We ran HSE03 on an atomically thin sheet of bismuth telluride (Bi2Te3) (-1% biaxial strain in its plane) and found that its calculated direct band gap is 1.714 eV.

We ran HSE06@PBE on Al2LuYO6 [P-3m1] and found that its calculated direct band gap is 5.689 eV.

We ran DFT (PBE) on SrClI [F-43m] and found that its calculated direct band gap is 4.289 eV.

We ran revPBE on ScAl2N3 [P3m1] (on the lattice of GaAl2N3) and found that its calculated direct band gap is 3.152 eV.